{"formula": "O-vacancy defect close to the Al2O3 (amorphous)/SnO(001) heterointerface", "case": "1.5 Å into the amorphous Al2O3 from interface 2, at a site bonded to 3 Al", "xc": "HISS", "remark": "one site in one model; shallow levels aren't counted", "lowest-energy charge state over the entire SnO bandgap [e]": 0.00}